| crystal | symmetry | theory | remark | result |
|---|---|---|---|---|
| CrO$_{6}$PdSb | P4$_{2}$nm | r²SCAN+U and PBEsol+U | signs depend on the cell's orientation | piezoelectric stress coefficient (e15) -0.03 C/m²; piezoelectric stress coefficient (e31) 0.01 C/m²; piezoelectric stress coefficient (e33) 0.08 C/m² |
| Ti2Ni2InSb | I-42d | DFT-r2SCAN | - | rms displacement along one axis at 0 K (Ti) 0.042 Å; rms displacement along one axis at 0 K (Ni) 0.039 Å; rms displacement along one axis at 0 K (In) 0.034 Å; rms displacement along one axis at 0 K (Sb) 0.032 Å |
| hafnium copper antimonide (Hf$_{5}$CuSb$_{3}$) | P6$_{3}$/mcm | DFT-r2SCAN | - | rms displacement along one axis at 298 K (Hf) 0.070 Å; rms displacement along one axis at 298 K (Cu) 0.085 Å; rms displacement along one axis at 298 K (Sb) 0.070 Å |
| silver zinc aluminum sulfide (AgZn$_{2}$AlS$_{4}$) | I-42m | DFT-r2SCAN | signs depend on the cell's orientation | second-harmonic coefficient (d14) -7.22 pm/V |